| compound | space group | case | measured | theory | remark | result |
|---|---|---|---|---|---|---|
| monoclinic Zr2Se3Te | Cm | two-dimensional crystal, 1L | - | r2SCAN | - | electron work function 5.11 eV |
| tetragonal perovskite TiBaO3 | - | neutral O monovacancy (V_O) (next to 1 Ti), periodic cell with 30 atoms | undoped TiBaO3 (tetragonal, P4mm): band gap 3.3 eV | PBE | doubtful: the moment doesn't fit the electron count, so bands are partly filled on this k-mesh | calculated width of the largest electronic gap close to E_F 1.792 eV; calculated E_LUMO − E_HOMO 0.000 eV |
| In4Ga3P6As | Cm | neutral P-on-In antisite (site 3 of 4), 28-atom cell, from the pure elements | - | r2SCAN | - | formation energy 2.62 eV |
| hexagonal MoSeTe | P63mc | - | - | rev-vdW-DF2 | - | single-crystal elastic constant C33 52.03 GPa; single-crystal elastic constant C44 19.17 GPa |